{"compound": "cubic Cs2ScAgCl6", "space_group": "Fm-3m, no. 225", "system": "neutral Cs vacancy (V_Cs), 30-atom supercell, referenced to the pure elements", "method": "PET-OMat-S+D3(BJ) (machine-learned potential)", "defect formation energy [eV]": 5.02}
{"compound": "hexagonal CaAgP", "space_group": "P-62m, no. 189", "system": "neutral native Ca interstitial (Ca_i), 27-atom supercell, referenced to the pure elements", "method": "DFT-PBEsol", "remark": "doubtful: it includes the strain energy of another functional's geometry", "defect formation energy [eV]": 3.90}
{"compound": "rhombohedral Zr2Ti3N5", "space_group": "R-3m, no. 166", "system": "neutral H interstitial (H_i), 40-atom supercell, referenced to the pure elements", "method": "PET-OMat-S (machine-learned potential)", "defect formation energy [eV]": 1.67}
{"compound": "Ta6AlSiC4", "space_group": "P-6m2", "system": "neutral Ta vacancy (site 3 of 3), 48-atom cell, from the pure elements", "method": "DFT-PBEsol", "defect formation energy [eV]": 4.57}
{"compound": "α-Ga4GeO8", "system": "neutral O vacancy (V_O) (next to 1 Ga and 2 Ge), 26-atom supercell, referenced to the pure elements", "method": "DFT-PBE", "remark": "doubtful: it includes the strain energy of another functional's geometry", "defect formation energy [eV]": 3.64}
{"compound": "GaAlNAs", "space_group": "P3m1", "system": "neutral As vacancy (next to 3 Al and 1 Ga), 32-atom cell, from the pure elements", "method": "PET-MAD-S 1.6 (machine-learned potential)", "defect formation energy [eV]": 1.54}
{"compound": "trigonal WMo3Se6Te2", "space_group": "P3m1, no. 156", "system": "neutral Te vacancy (V_Te) (site 2 of 2), 36-atom supercell, referenced to the pure elements", "method": "MACE-MPA-0+D3(BJ) (machine-learned potential)", "defect formation energy [eV]": 1.97}
{"compound": "rucklidgeite (PbBi2Te4)", "system": "neutral Pb on the Te site (Pb_Te) (3-fold site), 28-atom supercell, referenced to the pure elements", "method": "PET-OMAD-S (machine-learned potential)", "remark": "doubtful: it includes the strain energy of another functional's geometry", "defect formation energy [eV]": 1.02}
{"compound": "tetragonal GeSi2C2Sn", "space_group": "I-4m2, no. 119", "system": "neutral Si vacancy (V_Si), 30-atom supercell, referenced to the pure elements", "method": "DFT-PBEsol", "defect formation energy [eV]": 0.44}
{"compound": "Nb3Rh", "space_group": "Pm-3n", "system": "neutral Rh vacancy, 32-atom cell, Rh-rich", "method": "DFT-PBE", "remark": "doubtful: it includes the strain energy of another functional's geometry", "defect formation energy [eV]": 4.24}
{"compound": "monoclinic In2Ga3N5", "space_group": "C2, no. 5", "system": "neutral N vacancy (V_N) (site 2 of 3), 30-atom supercell, referenced to the pure elements", "method": "DFT-PBE", "remark": "doubtful: it includes the strain energy of another functional's geometry", "defect formation energy [eV]": 2.06}
{"compound": "rhombohedral ZnInAlO4", "space_group": "R3m, no. 160", "system": "neutral Al vacancy (V_Al), 49-atom supercell, referenced to the pure elements", "method": "DFT-PBE", "defect formation energy [eV]": 10.49}
{"compound": "inverse spinel Cd2SnO4", "space_group": "Imma, no. 74", "system": "neutral native Cd interstitial (Cd_i), 28-atom supercell, referenced to the pure elements", "method": "revPBE", "remark": "doubtful: it includes the strain energy of another functional's geometry", "defect formation energy [eV]": 2.58}
{"compound": "cubic Rb4GeS4", "space_group": "P-43m, no. 215", "system": "neutral Ge vacancy (V_Ge), 36-atom supercell, referenced to the pure elements", "method": "MACE-MPA-0 (machine-learned potential)", "defect formation energy [eV]": 4.01}
{"compound": "triclinic Ge5C", "space_group": "P-1, no. 2", "system": "neutral Ge vacancy (V_Ge) (site 2 of 5), Ge-rich environment, 24 atoms per supercell", "method": "SevenNet-l3i5 (machine-learned potential)", "defect formation energy [eV]": 1.54}
{"compound": "half-Heusler ScNiSb", "space_group": "F-43m, no. 216", "system": "neutral Sb vacancy (V_Sb), 48-atom supercell, referenced to the pure elements", "method": "DFT-PBE", "remark": "doubtful: it includes the strain energy of another functional's geometry", "defect formation energy [eV]": 4.79}